DFT results

Q: What does r2SCAN ΔSCF on r2SCAN+rVV10 geometries give for a surface C atom (bonded to 3 H and Si; level with the surface's top heavy atom; one of 4 alike) of α-cristobalite SiO2(101) surface with 2.4 OSi(CH3)3 and 2.4 OH groups per nm² (remark: its lab check passed, but had no case like this; one of several forms of this termination)?
A: The C 1s core-electron binding energy (CEBE) relative to vacuum after calibration to a single measured line is 289.00 eV.

Task: estimate the RPBE//r2SCAN+rVV10 result for the reaction GeH3SiH3(g) + H* → SiH3* + GeH4(g) (exchange with a surface group; the molecule's Si atom gives one of its own H atoms to the leaving group, and takes the surface's) at a surface Si atom on H-terminated Si(110) (1.25 nm² cell) (remark: not checked against measurements).
Answer: E(TS) − E(adsorbed reactants) 1.80 eV, saddle-point energy relative to the reactant asymptote 1.94 eV, ΔE‡_rev (adsorbed products → TS) 1.66 eV and overall energy barrier including desorption (largest rise from any state to a subsequent one) 1.94 eV

Q: What does r2SCAN on PBEsol geometries give for the ⟨100⟩-type edge dislocation in W [Im-3m, #229] (Burgers vector ⟨100⟩, line along ⟨011⟩, glide plane (011), dipole array with cores 20 Å apart) (remark: not checked against measurements)?
A: The dislocation line energy (core + elastic) is 3.134 eV/Å.

Task: estimate the LAK on r2SCAN geometries result for an O atom (bonded to 2 In and 1 Ga; 3.82 Å from the defect) at interstitial H (charge -1; as H on metal; nearest metals Zn at 1.6 Å, Zn at 1.7 Å, Ga at 2.5 Å, Ga at 2.8 Å and In at 3.5 Å) in InGaZnO4 in the amorphous phase (remark: such values missed their lab check; a learned potential made the glass; usually not the lowest form at this charge; includes a lasting rearrangement of the glass).
Answer: C_Q (e²qQ/h) of ¹⁷O 5.15 MHz

Task: estimate the DFT-HSE06 result for a hydrogen interstitial in zinc blende Si0.5Ge0.5 (an ordered alloy, charge 0, spin 1/2, about C3v symmetry, nucleus: Si with 1 H at 1.58 Å and 4 Ge at 2.39 to 2.75 Å, 2.75 Å from the atom with the most spin) (remark: this charge is never the stable one; probably depends on the cell's size; sensitive to the k-mesh).
Answer: Voronoi spin population of the atom 0.037 electrons, net p-electron spin within the atom's projector augmented-wave sphere -0.008 electrons and atomic d spin population ρ_d (PAW sphere) 0.014 electrons

Task: estimate the rev-vdW-DF2 result for MoOCl4 adsorbed on the clean RuO2(110) surface (coverage 0.85 per nm², reacted: split into MoOCl3 (on O and Ru) and Cl (on Ru), 1 Mo-Cl bond opened) (remark: the same calculation in r2SCAN+rVV10 missed its lab check; other products may be lower).
Answer: adsorption energy of the reacted state relative to the gas-phase molecule (negative if exothermic) -3.28 eV

Task: estimate the HSE06+rVV10 on r2SCAN+rVV10 geometries result for one Li atom on free-standing monolayer 1T-HfS2 with one S vacancy in the upper face (remark: the same calculation in r2SCAN+rVV10 missed its lab check).
Answer: penetration transition-state energy vs. free atom -0.31 eV and energy at the through-sheet saddle point with respect to an adatom on the defect-free sheet 2.43 eV

Task: estimate the DFT-r2SCAN result for a Ga atom (neighbours O at 1.83, 1.85, 1.88 and 1.89 Å; nearest metal Ga at 3.02 Å; 4.37 Å from the defect) at an O vacancy holding one H (charge 0; as H on metal; the missing O was bonded to 2 Ga and 1 Zn; nearest metals Ga at 1.8 Å, Ga at 2.0 Å, Zn at 2.1 Å, Ga at 2.9 Å and Ga at 3.6 Å) in amorphous In-Ga-Zn oxide (In:Ga:Zn = 1:4:1) (remark: not checked against measurements; a learned potential made the glass; it may ionize in a larger cell; this method's Ga and In couplings were 30 to 70% too small in two measured radicals; the isotropic part lacks core polarization; this form is never the stable one in HSE06).
Answer: Ga-69 isotropic HFCC 234 MHz, ⁶⁹Ga principal HFCC (smallest in magnitude) 230 MHz, intermediate-magnitude principal value of the ⁶⁹Ga hyperfine tensor 230 MHz and gallium-69 principal hyperfine parameter A of largest magnitude 242 MHz

Q: What does r2SCAN+rVV10 give for the reaction HfCl4 → HfCl3* + Cl* at a full inhibitor layer of acetylacetone (enol) (bound by Hacac → C5H7O2* + ½ H2; 3.3 per nm²), less one molecule per cell, on bare Mo(110) slab (1.54 nm² cell)?
A: The reacting Hf···Cl separation at the transition state is 3.24 angstrom and the reacting Cl···Mo separation at the transition state is 2.53 angstrom.

Q: What does transition-state theory on rev-vdW-DF2//r2SCAN+rVV10 give for the reaction Ru(tmm)(CO)3 → C7H5O3Ru* + H* (by C-H scission, and then H2O leaves to the gas; Ru(tmm)(CO)3 = tricarbonyl(trimethylenemethane)ruthenium) at a full inhibitor layer of acetylacetone (enol) (bound by Hacac + OH* → C5H7O2* + H2O; 2.8 per nm²), less one molecule per cell, on model of the native oxide film on cobalt, wurtzite CoO(0001) with bridging OH at a surface density of 5.7 nm⁻² (1.40 nm² cell, gas at 10 Pa) (remark: not checked against measurements; an unconfirmed saddle; other bonds change too; this method nearly closes the oxide's gap; with estimated vibrations)?
A: The Arrhenius activation energy for reaction from the adsorbed state (250 °C) is 0.55 eV, the lg(k/s⁻¹) for the reaction starting from the adsorbed state, 250 °C is 7.3, the log10 k_r (reverse reaction, k_r in s⁻¹) at 250 °C is 11.7 and the log10 γ (γ = reaction probability per collision) at 250 °C is -8.1.

Task: estimate the ωB97M-V//ωB97X-D3(BJ) result for the gas-phase reaction HfI4 + HOSiH2OSiH2OH → Hf(OSiH2OSiH2OH)I3 + HI (path: proton relay through the neighboring OH; second reactant: a molecular model of a pair of neighbouring silanols; surface modeled: silica) (remark: not checked against measurements; the direct proton transfer may be lower).
Answer: enthalpy of the singlet transition state for step 2 of 2 relative to the separated reactants at 298 K -59.7 kJ mol⁻¹

Task: estimate the RPBE//r2SCAN+rVV10 result for the reaction Al(HCOO)* + HCOOH(g) → Al(HCOO)2* + H* (on O) at a top Al atom (originally bonded to 3 O) on amorphous Al2O3 with an unpassivated surface (1.11 nm² cell) (remark: not checked against measurements; one patch of a glass that a learned potential made).
Answer: reaction energy ΔE for taking up the ligand -1.98 eV